DFT results

Crystal, Case, Theory, Remark, Result
cubic BN, "H interstitial next to the H interstitial, charge 0", DFT (r2SCAN), -, 3-atom average of the B net atomic charge (Bader) at 4.0 Å from the defect center 2.20 e
bare α-Al2O3(0001), "B atom (in BCl2; bonded to 2 Cl, and to 2 O of the surface) of reacted BCl3 (split into BCl2 (on Al and O) and Cl (on Al)), coverage 0.73 per nm²", r2SCAN on r2SCAN+rVV10 geometries, other products may be lower, Bader charge on B in the ground state 2.20 e; Bader charge of B with the core hole (hole charge included) 1.42 e; extra electrons in the adsorbate's Bader volumes with the core hole relative to the ground state (overestimate of charge transfer) 0.81
α-cristobalite SiO2 (101) with silanol number αOH = 4.9 nm⁻² (single silanols), "B atom (bonded to 3 H, and to O of the surface) of intact adsorbed BH3, coverage 0.61 per nm²", r2SCAN on r2SCAN+rVV10 geometries, -, Bader charge on B in the ground state 1.88 e; Bader charge of B with the core hole (hole charge included) 0.26 e; extra electrons in the adsorbate's Bader volumes with the core hole relative to the ground state (overestimate of charge transfer) 0.33
pristine (-111) facet of m-HfO2, "B atom (bonded to 3 Cl, and to O of the surface) of intact adsorbed BCl3, coverage 0.76 per nm²", r2SCAN on r2SCAN+rVV10 geometries, -, Bader charge on B in the ground state 2.12 e; Bader charge of B with the core hole (hole charge included) 1.11 e; extra electrons in the adsorbate's Bader volumes with the core hole relative to the ground state (overestimate of charge transfer) 0.48